DFT-PBEsol gives the band of the O-H stretch of hydrogen-bonded OH bonded to Si (3 modes per cell) at the reacting site before the step O-H* + HfCl4 → O-HfCl3* + HCl on α-quartz SiO2(10-10) with 7.6 vicinal silanols per nm² (1.3 nm² cell) (remark: such values missed their lab check in r2SCAN+rVV10) a harmonic band position averaged over modes with intensities as weights of 3125 cm⁻¹.